Simulation summary

r²SCAN run on an O vacancy with added Cl near the interface of SiO2 on Si(001) (model 2), 0.8 Å into the Si from interface 1 (remark: one site in one model; not checked against measurements) finished: passivation reaction energy (negative if exothermic) exchanging atoms with Cl2 molecules (Fermi level at mid-gap of Si) = -0.70 eV, passivation reaction energy (negative if exothermic) from HCl, releasing 1/2 H2 (Fermi level at mid-gap of Si) = 0.27 eV